tetragonal C3Hf2Ta (I4/mmm, no. 139) by SevenNet-0 (machine-learned potential) => stiffness matrix element C44 109.1 GPa
trigonal AlGa2In3P6 (P3m1, no. 156) by GFN1-xTB (tight binding) => stiffness matrix element C44 27.18 GPa, polycrystalline Poisson's ratio ν (Hill average) 0.314, Vickers hardness (empirical model) 4.508 GPa
rhombohedral GaIn2O6Sc (R3, no. 146) by SevenNet-l3i5 (machine-learned potential) => stiffness matrix element C44 63.05 GPa, Γ-point frequency of the computational cell's topmost phonon branch 598.1 cm^-1, ScIn3O6–ScGa3O6 mixing energy (R3 endmembers as reference) 15.00 meV/atom, polycrystalline Poisson's ratio ν (Hill average) 0.328, polycrystalline P-wave velocity 6.482 km/s, transverse sound velocity v_t of the polycrystalline aggregate 3.283 km/s
trigonal GePb3Sn2 (P3m1, no. 156) by PET-OMat-S (machine-learned potential) => stiffness matrix element C44 10.78 GPa, Γ-point frequency of the computational cell's topmost phonon branch 183.5 cm^-1
trigonal AlAsB2P2 (P3m1, no. 156) by PET-OMAD-S (machine-learned potential) => stiffness matrix element C44 53.15 GPa
WMo3N4 (P-3m1) by MACE-MPA-0 (machine-learned potential) => stiffness matrix element C44 202.9 GPa
trigonal GeSeSn2Te2 (P3m1, no. 156) by PET-MAD-S 1.6 (machine-learned potential) => stiffness matrix element C44 26.16 GPa, polycrystalline Poisson's ratio ν (Hill average) 0.230
rhombohedral BiLi2Rh4Zr (R-3m, no. 166) by PET-OMAD-S (machine-learned potential) => stiffness matrix element C44 51.83 GPa, polycrystalline Poisson's ratio ν (Hill average) 0.331